First-principles data

gaseous Ti(C5Me5)H3, name: trihydrido(pentamethylcyclopentadienyl)titanium
functional: ωB97M-V//ωB97X-D3(BJ)
remark: not checked against measurements
first vertical ionization energy: 8.44 eV
first adiabatic ionization energy (cation relaxes to a rearranged structure): 7.07 eV
E(neutral) − E(anion) with both at the neutral equilibrium geometry: 0.61 eV
EA (adiabatic): 1.09 eV
anion VDE: 1.33 eV

HfZrO4 (HZO) (Pc), Al–F defect pair (AlHf–FO), polar orthorhombic phase, Hf and Zr in alternate (001) planes, charge -1, spin 1/2, on the O site with 2 Hf and 1 Zr at a mean 2.11 Å, about C1 symmetry, nucleus: O with 2 Hf at 2.03 to 2.16 Å and 1 Zr at 2.12 Å, 3.51 Å from the atom with the most spin
functional: DD-PBE0 on HSE06 geometries
¹⁷O hyperfine coupling (Axx + Ayy + Azz)/3: -21.2 MHz
¹⁷O dipolar hyperfine coupling T (A∥ = a_iso + 2T): -3.37 MHz
nuclear quadrupole coupling constant of ¹⁷O: 1.70 MHz
net spin within the atom's Voronoi cell: 0.052 electrons

gas-phase ligand-exchange reaction WH(CH3)5 + BH3 → WH2(CH3)4 + BH2CH3
functional: PBE0-D3(BJ)//ωB97X-D3(BJ)
remark: not checked against measurements
enthalpy of reaction at 298 K: -69.8 kJ mol⁻¹

step cyclo[C(CH3)(SiCl2)CHCHCHCH]* → (C5H4CH3)* + SiCl2* on Si-terminated HfSi(210) (axes b < c < a)
functional: rev-vdW-DF2
remark: not checked against measurements
ΔE_rxn (species adsorbed separately): -0.61 eV

4H-silicon carbide (P6_3mc), Mg-on-C substitution (MgC), 4H, C k site, +4 charge state, off-center Mg, resembling a vacancy–interstitial pair
functional: PBEsol (partly with r2SCAN force constants) + T-matrix
remark: not checked against measurements; the defect's scattering is probably a little low; a charged defect's resonance can depend on the cell's size; from a small supercell, whose images affect the defect strongly; rough, as an atom is too loosely held to be harmonic
first (lowest) phonon-scattering resonance frequency, from phase shifts, whether sharp or broad: 0.38 THz

substitutional Ni at a Si site of the coincidence interface joining Si-terminated NiSi2(111) to O-terminated alpha-quartz SiO2(0001), most stable site, antisite density one per 0.88 nm², cells matched 7:4 at the surfaces, in-plane twist 19.1°, SiO2 strains 2.4% and 2.4%
functional: r2SCAN meta-GGA
remark: an idealized interface, with no sites tried inside the SiO2; the partner has distorted
shortest Ni-Si bond length at the antisite atom: 2.36 angstrom
nearest-neighbour Ni-Ni distance of the antisite atom: 2.47 angstrom
QTAIM charge of the Ni antisite atom: -0.16 e
Voronoi atomic volume of the antisite Ni atom: 12.6 Å^3

reaction Rh(acac)(CO)2* + O* → Rh(CO)2* + CH3C(O)2CHC(CH3)O* on Rh(100), acac: acetylacetonate
functional: optB88-vdW//rev-vdW-DF2
remark: this method puts whole depositions too far uphill
ΔE_rxn (species adsorbed separately): 0.70 eV

(0001) face of beta-Si3N4 carrying 6.0 NH2 and 6.0 NH groups per square nanometer, etch step (*N)2TiF2 + HCl(g) → (*N)TiClF2 + *NH (HCl breaking the Ti-N back bond; once the site has reacted with 1 HF; Ti in place of the reacting Si atom; the site also has a dative bond to *NH2), 1.50 nm² surface cell
functional: HSE06-D3(BJ)//r2SCAN+rVV10
calculated thin-slab bandgap (before the etch step, surface states included): 3.66 eV
slab HOMO energy vs. vacuum before the reaction step: -5.26 eV
LUMO level of the slab before the etch step (E_vac = 0): -1.59 eV
calculated thin-slab E_gap incl. surface states after reaction and desorption of any volatile product: 3.11 eV
highest occupied eigenvalue of the reacted slab, referenced to the vacuum level, with no gas-phase products present: -5.75 eV
vacuum-aligned lowest unoccupied level of the product slab, free of gaseous products: -2.64 eV

hydroxylated (101) face of α-cristobalite SiO2 with 4.9 OH nm⁻² present as single silanols, band of the bend of OH bonded to Si (mixed with the Si-O stretch of OH bonded to Si; motion of the slab's own bonds; the 2nd highest in wavenumber of 3 such; one mode per cell) at the reacting site before the step Hf-O-H* + TiCl4 → Hf-O-TiCl3* + HCl (earlier: HfCl4 binds at O-H and loses Cl as HCl, then H2O replaces the grafted group's Cl with OH, releasing HCl (three times)), cell area 1.6 nm²
functional: GGA-PBEsol
remark: such values missed their lab check in r2SCAN+rVV10
vibrational frequency in the harmonic approximation: 991 cm⁻¹

adsorbate-free Si0.25Ge0.75(001)-2×1, band of the rock of BH2 bonded to Si (one mode per cell) at the reacting site after the step BH3(g) → BH2* + H* (at the two atoms of one dimer (bare Si and bare Si)), cell area 2.5 nm²
functional: rev-vdW-DF2
remark: the product may have lower forms
vibrational frequency in the harmonic approximation: 569 cm⁻¹

Si0.5Ge0.5(100)-(2×1), with one H on each dimer atom, after adsorbing 6.5 O per nm², removal of one surface atom as SiO(g), 1.23 nm² cell
functional: r2SCAN+rVV10
remark: not checked against measurements; a rebuilt layer, which a real surface needn't reach; an upper bound; one random arrangement of the alloy
ΔE_removal at the most favorable site found, with any ligands drawn from the surface: 5.34 eV

bare In0.5Ga0.5As(110), surface In atom (bonded to 3 As, and to Cl of the adsorbate; 0.5 Å below the adsorbate-free surface's top heavy atom) beside intact adsorbed HfCl4, coverage 0.69 per nm²
functional: PBEsol ΔSCF on r2SCAN+rVV10 geometries
remark: its lab check passed, but had no case like this; the alloy is an ordered stand-in; its calibration, in a metal, may not carry over
BE(In 3d5/2) relative to E_vac of the surface prior to adsorption (single-line experimental calibration): 449.13 eV